We ran PBEsol on MgCu2Zn in P4/mmm, tetragonal (remark: without LO-TO splitting) and found that its top optical phonon is 308 cm⁻¹.
When K4Cu4SeS3 in Imm2, orthorhombic is calculated with HSE06, the calculated smallest direct gap is 1.455 eV.
We ran PBEsol on Cu6SnWSe8 in F-43m, cubic and found that its bulk modulus is 55 GPa.
We ran MACE-MPA-0 (machine-learned potential) on Sc2TiS4 in Cmmm and found that its shear modulus (Hill average) is 50.30 GPa, its Young's modulus (Hill average) is 123.2 GPa, its Poisson's ratio (Hill average) is 0.224, its longitudinal speed of sound in a polycrystal is 6.540 km/s, its transverse speed of sound in a polycrystal is 3.899 km/s and its elastic Debye temperature is 480.9 K.
We ran PBEsol on ZrGaSi in P-6m2 and found that its resistivity times mean free path, ρλ (in the basal plane) is 9.027 10⁻¹⁶ Ω m² and its resistivity times mean free path, ρλ (along c) is 7.285 10⁻¹⁶ Ω m².
When Zn2Si2P2SbAs in P1 is calculated with r2SCAN, the density is 4.312 g/cm³, the mean distance to the nearest neighbour is 2.339 Å, the lattice constant a is 5.597 Å, the lattice constant b is 5.624 Å, the lattice constant c is 6.690 Å and the mean distance from As to its 4 nearest neighbours is 2.434 Å.
When Au2AgZn in Cmmm, orthorhombic is calculated with HSE06, the volume is 16.8 Å³ per atom.
When CaBi2O6 in P-31m (+1% biaxial strain in the (0001) plane) is calculated with PBEsol, the energy relative to the unstrained cell is 2.025 meV/atom and the mean in-plane stress, positive in tension is 2.192 GPa.
When RbLiWO4 in I-4, tetragonal is calculated with r2SCAN0, the calculated smallest direct gap is 7.569 eV.
We ran vdW-DF-C09 on CaAgLaGa in F-43m and found that its volume is 24.9 Å³ per atom.
We ran rVV10 on Ga2SeS in R3m (-1% uniaxial strain along [1-100]) and found that its lowest optical phonon at the zone centre (negative if imaginary) is 20.43 cm⁻¹.
When HfTi2SiC4 in P3m1, trigonal is calculated with r2SCAN+D3(BJ)-ATM, the mean electron mass is 0.67 electron masses.
We ran HSE06 on chalcopyrite MgGeAs2 (at 4.5 GPa) and found that its calculated smallest direct gap is 1.719 eV.
When CeCoSiGe2 in I4mm, tetragonal is calculated with r2SCAN, the density of states within about 0.4 eV of the Fermi level is 1.658 states/eV per atom, the highest zone-centre vibration of the computed cell is 390.9 cm⁻¹ and the energy of mixing from CeCoGe3 and CeCoSi3 in the I4mm structure is 21.69 meV/atom.
We ran HSE06 on In2ICl in C2/m, monoclinic (remark: doubtful: it includes the strain energy of another functional's geometry) and found that its energy of formation is -0.66 eV per atom.
When HfSnO4 in Cmmm (at 2.5 GPa) is calculated with PET-MAD-S 1.6+D3(BJ) (machine-learned potential), the volume is 12.1 Å³ per atom.